DFT results

At the PBEsol level, BaZn2O3 (Immm, No. 71) shows a low-frequency dielectric constant of 26.8.
According to PBEsol, AgZn2I5 (P1, No. 1) (at p = 3 GPa) has a low-frequency dielectric constant of 9.5.